Calculated properties

At the r²SCAN level, Lu4NiGa12 (#229) shows a volume-normalized absorption cross section of a small nanosphere in water (400–700 nm) of 10 μm²/μm³ and a volume-normalized absorption cross section of a small nanosphere in water (700–1350 nm) of 3.2 μm²/μm³.

At the r²SCAN level, Tb3Rh3Ga8 (#71) shows an absorptive part of the interband relative permittivity at 0.5 eV of 49, an absorptive part of the interband relative permittivity at 0.75 eV of 44, an absorptive part of the interband relative permittivity at 1 eV of 35, an absorptive part of the interband relative permittivity at 1.25 eV of 25, an absorptive part of the interband relative permittivity at 1.5 eV of 22 and an absorptive part of the interband relative permittivity at 2 eV of 21.